Calculated properties

| Formula | Space group | Case | Functional | Remark | Substitution energy [eV] |
|---|---|---|---|---|---|
| In6NP4As | R3, no. 146 | P-site Si (site 2 of 2), substituted fraction x = 1/8 | DFT (LDA) | doubtful: it includes the strain energy of another functional's geometry | 1.66 |
| PtTe (platinum telluride) | R-3m, no. 166 | Pt-site Cr, substituted fraction x = 1/14 | optB88-vdW | doubtful: it includes the strain energy of another functional's geometry | 0.59 |
| Sr5Ge2Si | I4/mcm, no. 140 | Si-site Ga, substituted fraction x = 1/4 | hybrid DFT (HSE06) | doubtful: it includes the strain energy of another functional's geometry | 0.42 |
| SnGe3Si6 | I-4m2, no. 119 | Si-site Ga (next to 2 Ge and 2 Si), substituted fraction x = 1/30 | PET-OMAD-S (machine-learned potential) | - | -0.01 |
| Y4AsSe3 | Pm-3m, no. 221 | Se-site P, substituted fraction x = 1/12 | r2SCAN+SOC | doubtful: it includes the strain energy of another functional's geometry | -0.25 |
| Ag2CdSiSe3Te | Cm | Cu substituting for Cd, 1 in 4 | PET-MAD-S 1.6 (machine-learned potential) | - | 1.08 |
| Mo2VReS8 (molybdenum vanadium rhenium sulfide) | Cm, no. 8 | S-site N (site 6 of 8), substituted fraction x = 1/16 | HSE06+D3(BJ) | - | 1.25 |
| NiO (nickel oxide) | R-3m, no. 166 | Ni-site Ca, substituted fraction x = 1/14 | hybrid DFT (HSE06) | doubtful: it includes the strain energy of another functional's geometry | -2.49 |
| CaMnIn4S8 (calcium manganese indium sulfide) | R3m, no. 160 | In-site Ga (4-fold site), substituted fraction x = 1/8 | DFT (LDA) | not the ground state; doubtful: it includes the strain energy of another functional's geometry | 0.20 |
| intermetallic Mg3RhPt2 | P-3m1, no. 164 | Mg-site Zn (next to 4 Pt and 4 Rh), substituted fraction x = 1/24 | DFT-PBEsol | - | 0.28 |
| Cd3Zn5Se4Te4 | R3m, no. 160 | Se-site S (site 4 of 4), substituted fraction x = 1/12 | DFT-PBEsol | doubtful: it relaxed to a cell whose proportions differ from the given one's by over 8% | -0.15 |
| Sn3Si3CGe5 | Cm, no. 8 | Ge-site As (site 1 of 5), substituted fraction x = 1/15 | DFT (LDA) | doubtful: it includes the strain energy of another functional's geometry | 0.17 |
| intermetallic ScPt6Zn | P4/mmm, no. 123 | Zn-site Ag, substituted fraction x = 1/4 | BEEF-vdW | - | 1.55 |
| intermetallic Y2Pt | Pnma, no. 62 | Pt-site Pd, substituted fraction x = 1/8 | MACE-MPA-0 (machine-learned potential) | - | 0.91 |
| WC-type ZrTe | - | Zr-site Ca, substituted fraction x = 1/18 | MACE-MPA-0 (machine-learned potential) | - | -0.15 |
| intermetallic Ta2RhAl3 | P63/mmc, no. 194 | Ta-site Nb, substituted fraction x = 1/12 | r2SCAN+SOC | doubtful: it includes the strain energy of another functional's geometry | -0.14 |